Simulation summary

Task: estimate the HSE06 result for ReNb8N9 (Cm) (dopant pair: middle).
Answer: density of states N(E) averaged over approximately E_F ± 0.4 eV 0.199 states/eV per atom

Task: estimate the MS-PBEl result for Ni2NbZrSi4 (P4mm).
Answer: density of states N(E) averaged over approximately E_F ± 0.4 eV 0.572 states/eV per atom